SiH(CH3)3 adsorbed on Ru(0001) precovered with 3.1 Me-amd per nm², 1.59 nm² cell, Me-amd: N,N'-dimethylacetamidinate | optB88-vdW//rev-vdW-DF2 (remark: the same calculation in rev-vdW-DF2 missed its lab check on clean surfaces; it may split as it lands; the clean surface's cell may differ in width) | adsorption energy relative to that on the clean surface (positive = destabilized) -0.05 eV